Calculated properties

Calculations on Pt2GeSi [Pmn21] with GGA-PBEsol yield a heat of formation of -0.62 eV atom⁻¹.
With r²SCAN, we obtain for In6Sb2Se3S [Amm2] (remark: doubtful: the cell and its end members may not have kept one structure) a mixing energy relative to In3SbSe2 and In3SbS2 in the I4/mmm structure of 1.059 meV per atom.
With MACE-MPA-0 (machine-learned potential), we obtain for triclinic SiGeO4 [P1, triclinic] a mixing energy relative to GeO2 and SiO2 in the C2 structure of 11.86 meV per atom.
Calculations on monoclinic Rb2BiSbO4 [C2, monoclinic] (uniaxial strain ε = +3% along [100]) with vdW-DF-cx (remark: doubtful: it relaxed to a cell whose proportions differ from the given one's by over 8%) yield a volume of 20.4 A^3/atom.